Simulation summary

BaGa₂PbO₆ (space group R3̄) was studied in PBEsol (remark: doubtful), where its directional harmonic mean hole mass ⟨1/m_h*⟩⁻¹ equals 2.000 m_0.